Computed values

Hf3Zr2N5 (C2/m), Mo substituting for Hf (site 2 of 2), 1 in 9 by PBEsol -> lattice constant a 5.516 Å, lattice constant b 3.187 Å, lattice constant c 13.18 Å, mean distance from the doped site to its 6 nearest neighbours 2.272 Å, change in volume per atom -0.820 %
AlInCdO₄ (Cm), V_Cd⁰, under -1.6% of biaxial strain in the (11-20) plane (on the ordered crystal's own axes), 28-atom cell by PBEsol -> mean outward shift of the defect site's first shell of neighbours -0.013 Å, largest shift of a host atom 0.103 Å